Computed values

## amorphous HfO2 with 6.7 OH per nm², reaction C6H6N* + H2O → aniline + OH* at a full inhibitor layer of aniline (bound by aniline + OH* → C6H6N* + H2O; 4.2 per nm²), 1.19 nm² cell
HSE06-D3(BJ)//r2SCAN+rVV10 results
remark: r2SCAN+rVV10 missed its lab check on layers' densities and losses; a higher saddle may lie on the way; one patch of a glass that a learned potential made
activation barrier (from the adsorbed state): 0.70 eV
transition-state energy (relative to the separated reactants): -0.22 eV

## bare TiN(100), reaction Ru(EtCp)(NC4H4) → C11H12NRu* + H* (by C-H scission, on the surface's metal atoms; Ru(EtCp)(NC4H4) = (ethylcyclopentadienyl)(pyrrolyl)ruthenium) at a full inhibitor layer of butanethiol (bound by BuSH → C4H9S* + ½ H2; 5.6 per nm²), 1.78 nm² cell
optB88-vdW//r2SCAN+rVV10 results
remark: not checked against measurements; a structure isn't fully relaxed; from a constrained structure, not a true saddle; its electronic state is in doubt; the inhibitors move aside, over an unknown barrier; the reference layer relaxed to a lower form
activation barrier (from the adsorbed state): 6.37 eV